orthorhombic LuZn2 in Imma, (110) facet, 5.5 Å film by DFT (r2SCAN) => mean distance to the nearest neighbour 2.614 Å, distance between the film's outermost nuclei 4.769 Å, shortest distance between two atoms 2.488 Å
cubic Ca2Rh in Fm-3m, (111) facet, 11.8 Å film by DFT (r2SCAN) => mean distance to the nearest neighbour 2.973 Å, distance between the film's outermost nuclei 10.08 Å, shortest distance between two atoms 2.962 Å
MnFe2Ni in P4mm, (110) surface, 6.9 Å film by DFT-PBEsol (remark: doubtful) => mean distance to the nearest neighbour 2.397 Å, distance between the film's outermost nuclei 5.536 Å, shortest distance between two atoms 2.364 Å
InGa2Sn in P4/nmm, (101) surface, 12.3 Å film by DFT-PBEsol => mean distance to the nearest neighbour 2.908 Å, distance between the film's outermost nuclei 11.50 Å, shortest distance between two atoms 2.815 Å
hexagonal In3Ir2Sc3 in P-62m, (10-10) facet, 12.8 Å film by DFT (r2SCAN) => mean distance to the nearest neighbour 2.736 Å, distance between the film's outermost nuclei 11.56 Å, shortest distance between two atoms 2.571 Å
TaSnSSe3 in Pm, sheet, 2 layers by r²SCAN+D3(BJ) => mean distance to the nearest neighbour 2.564 Å, height between the outermost atoms 9.151 Å, mean spacing of the layers 6.049 Å
orthorhombic ordered LaP0.8As0.2 in Immm, (001) facet, 10.6 Å film by DFT (r2SCAN) => mean distance to the nearest neighbour 2.934 Å, distance between the film's outermost nuclei 8.469 Å, shortest distance between two atoms 2.891 Å
orthorhombic Au4Si in C2221, (001) facet, 7.8 Å film by DFT (r2SCAN) => mean distance to the nearest neighbour 2.487 Å, distance between the film's outermost nuclei 5.238 Å, shortest distance between two atoms 2.434 Å
tetragonal Al3V5 in I-4m2, (100) facet, 3.7 Å film by DFT (r2SCAN) => mean distance to the nearest neighbour 2.493 Å, distance between the film's outermost nuclei 2.679 Å, shortest distance between two atoms 2.346 Å
orthorhombic AgAu in Imma, (001) facet, 12.1 Å film by DFT (r2SCAN) => mean distance to the nearest neighbour 2.873 Å, distance between the film's outermost nuclei 10.27 Å, shortest distance between two atoms 2.845 Å
BaPt4B4 in I4/m, (001) surface, 3.5 Å film by DFT (r2SCAN) => mean distance to the nearest neighbour 2.048 Å, distance between the film's outermost nuclei 2.753 Å, shortest distance between two atoms 1.870 Å
monoclinic BiSe2 in C2/m, 2D sheet, 1 layer by HSE06+D3 => mean distance to the nearest neighbour 2.564 Å, height between the outermost atoms 3.342 Å, lattice constant a 4.196 Å, lattice constant b 15.58 Å